{"formula": "zincite (zinc oxide)", "case": "Ag-on-Zn substitution (Ag_Zn), charge +1, spin 1, about Cs symmetry, nucleus: Zn with 4 O at 1.95 to 2.03 Å, 3.24 Å from the atom with the most spin", "xc": "r2SCAN on HSE06 geometries", "quadrupole coupling eQVzz/h of ⁶⁷Zn [MHz]": 12.5, "net spin on the atom (in its Voronoi cell) [electrons]": 0.007}
{"formula": "IGZO (InGaZnO4)", "sg": "No. 10", "case": "N–Li defect pair (N_O–Li_Zn), Ga and Zn ordered in rows, charge +1, spin 1/2, on the O site with 2 Ga and 2 Zn at a mean 2.03 Å, about C1 symmetry, nucleus: Zn with 4 O at 1.95 to 2.21 Å, 2.34 Å from the atom with the most spin", "xc": "r2SCAN on HSE06 geometries", "remark": "this charge is never the stable one", "quadrupole coupling eQVzz/h of ⁶⁷Zn [MHz]": 29.5, "net spin on the atom (in its Voronoi cell) [electrons]": 0.041}